Simulation summary

HSEsol predicts that Mg2TaN3 (#15) has a theoretical minimum direct band gap of 2.09 eV, a calculated density of 7.44 g/cm3 and a formation energy with respect to competing phases of 14 meV per atom.
HSE06 gives Li2PbSnTe3 (R-3m) a theoretical minimum direct band gap of 0.92 eV.
HSE06 predicts that BeSiN2 (R3m) has a theoretical minimum direct band gap of 4.53 eV.
HSE06 gives PF3 (#8) a theoretical minimum direct band gap of 7.49 eV.